formula	system	functional	remark	activation energy of the defect's diffusivity (charge +2, 100 to 400 °C) [eV]	log10 of the diffusivity's Arrhenius prefactor in cm²/s (charge +2, 100 to 400 °C)
oxygen vacancy (V_O) in a-InGaZnO₄	sample #5, 168 atoms	r2SCAN + transition-state theory	a learned potential made the glass; not checked against measurements; corrected for the glass's own relaxation	1.21	-1.5